Computed values

Q: What does r²SCAN+rVV10//rev-vdW-DF2 give for CO2 adsorbed on the Mo (111) facet (remark: the same calculation in rev-vdW-DF2 missed its lab check on binding energies)?
A: The harmonic-oscillator adsorption free energy at 10 Pa, 200 °C is -1.08 eV, the harmonic-oscillator adsorption free energy at 10 Pa, 300 °C is -0.83 eV and the harmonic-oscillator adsorption free energy at 10 Pa, 400 °C is -0.59 eV.